Calculated properties

With r2SCAN, we obtain for Zn2Sc5Sb (I4/mcm) an ε2^inter(3 eV) of 8.0 and an ε2^inter(5 eV) of 7.4.